Calculated properties

* OH-terminated α-cristobalite SiO2(101) with 4.9 OH nm⁻² as single silanols, reaction O-B(OiPr)2* + H2O → O-B(OH)(OiPr)* + iPrOH (co-reactant's ligand exchange; following O-H* + B(OiPr)3 → O-B(OiPr)2* + iPrOH; the grafted B is bonded to one O of the surface), 1.63 nm² cell: transition-state theory on r²SCAN+rVV10 (remark: this method missed its lab check on barriers; the products lie above the transition state) log10 of the first-order rate constant in s⁻¹ for barrier crossing from the adsorbed state at 300 °C 6.4, log10 of the first-order rate constant in s⁻¹ for barrier crossing from the adsorbed state at 400 °C 7.1
* Si(100)-(2×1)-H with singly H-terminated dimer atoms, reaction Si-H* + Ni(iPr-amd)2 → Si-Ni(iPr-amd)* + HiPr-amd (ligand exchange on a hydrogen-ended surface; iPr-amd = N,N'-diisopropylacetamidinato), 1.18 nm² cell: transition-state theory on HSE06-D3(BJ)//r²SCAN+rVV10 (remark: not checked against measurements; a lower path may exist; a spin crossing wasn't calculated; crowded by its periodic images) log₁₀ of the first-order rate constant for reaction from the adsorbed state, in s⁻¹, at 100 °C 4.0, log₁₀ of the first-order rate constant for reaction from the adsorbed state, in s⁻¹, at 200 °C 5.9, log₁₀ of the first-order rate constant for reaction from the adsorbed state, in s⁻¹, at 300 °C 7.2, log₁₀ of the first-order rate constant for reaction from the adsorbed state, in s⁻¹, at 400 °C 8.0